formula	space group	system	method	theoretical minimum direct band gap [eV]	50th-percentile optical transition energy [eV]	observed
NiAs-type baria	P6₃/mmc	(112̄0) biaxial strain, ε = -2.4%	revM06	5.384	11.12	unstrained BaO (NaCl type, Fm-3m): smallest direct gap = 3.98 eV (single crystal, 2 K, direct gap at X point)